Formula  Case  Functional  Result
first transition state in the aqueous cleavage of the Si-H bond of Si(OSiH3)2(SiH3)-H (a cluster model of silicon's native oxide) by F⁻ with NH4⁺  3 further explicit waters, etchant at 1 mol/L, its parts already together, associative path; at this point: Si-F forms  ωB97M-V/SMD//B3LYP-D4  WBI of the Si–H bond to the leaving group 0.88; q_IAO(central Si) 1.19 e; IAO atomic charge on the departing H atom -0.18 e; Wiberg bond order (WBO) of the forming silicon–fluorine bond 0.17
transition state in the aqueous cleavage of the Si-H bond of SiH-H on an edge of a ten-atom cage cut from silicon and capped with H, as on a (100) face (a cluster model of silicon) by water (helped by H3PO4)  3 further explicit waters, etchant at 1 mol/L, direct path with no adduct; at this point: Si-O forms, Si-H breaks and 4 H transfers  ωB97M-V/SMD//B3LYP-D4  WBI of the Si–H bond to the leaving group 0.37; q_IAO(central Si) 0.47 e; IAO atomic charge on the departing H atom -0.21 e; Wiberg bond order (WBO) of the forming silicon–oxygen bond 0.35